compound & system & theory & remark & result \\
\hline
the gas-phase reaction Ru(cymene) + Si(OH)(NH2)3 → RuH(OSi(NH2)3)(cymene) & second reactant: a molecular model of a silanol on nitride; surface modeled: silicon nitride; cymene: p-cymene & PW6B95-D3(BJ)//ωB97X-D3(BJ) (ωB97X-V for some structures) & not checked against measurements; another of the model's groups binds in the highest saddle, which may lie too low & activation enthalpy ΔH‡ at 298 K for the singlet pathway from isolated reactants -85.2 kJ/mol \\
gas-phase reaction GaBr3 + H2O → GaBr2(OH) + HBr & - & CCSD(T)//ωB97M-V & not checked against measurements; the saddle lies below the separated products; the barrier from the reactants' complex may be much higher & ΔH^‡ at 298 K for one step, referenced to isolated reactants 40.4 kJ/mol \\
the gas-phase reaction ZrEt4 + NH3 → ZrEt3(NH2) + C2H6 & - & r²SCAN-D4//PBE0-D3(BJ) & not checked against measurements; the barrier from the reactants' complex may be much higher & ΔH^‡ at 298 K for one step, referenced to isolated reactants 5.6 kJ/mol \\
gas-phase abstraction from In(CH3)3 by atomic chlorine to form In(CH2)(CH3)2 and HCl & - & PBE0-D3(BJ)//ωB97X-D3(BJ) & the same calculation in ωB97M-V missed its lab check on activation energies; the saddle lies below the separated products & activation enthalpy ΔH‡ at 298 K for the doublet pathway from isolated reactants -43.4 kJ/mol \\
gas-phase reaction CrO2Cl2 + HF → CrO2FCl + HCl & - & ωB97M-V//PBE0-D3(BJ) & not checked against measurements; the barrier from the reactants' complex may be much higher & ΔH^‡ at 298 K for one step, referenced to isolated reactants 70.6 kJ/mol; ΔG‡ (298 K, 1 bar), one step, relative to separated reactants 113 kJ/mol; ΔG‡ (500 K, 1 bar), one step, relative to separated reactants 142 kJ/mol; ΔG‡ (700 K, 1 bar), one step, relative to separated reactants 172 kJ/mol \\
the gas-phase reaction TaO(NMe2)3 → Ta(O)H(NMe2)2 + MeN=CH2 & - & ωB97M(2)//PBE0-D3(BJ) & not checked against measurements & one-step enthalpic barrier at 298 K 193.7 kJ/mol \\
MoO2F2 + HCl → MoO2ClF + HF (gas-phase protonolysis) & - & r²SCAN-D4//ωB97X-D3(BJ) & the same calculation in ωB97M-V missed its lab check on activation energies & activation enthalpy ΔH‡ at 298 K for the singlet pathway from isolated reactants 24.3 kJ/mol \\
gas-phase reaction V(NMe2)4 → VH(NMe2)3 + MeN=CH2 & - & ωB97M-V//PBE0-D3(BJ) & not checked against measurements & one-step enthalpic barrier at 298 K 202.7 kJ/mol; Gibbs free energy of activation at 298 K and 1 bar (one step) 203 kJ/mol; Gibbs free energy of activation at 500 K and 1 bar (one step) 202 kJ/mol; Gibbs free energy of activation at 700 K and 1 bar (one step) 200 kJ/mol \\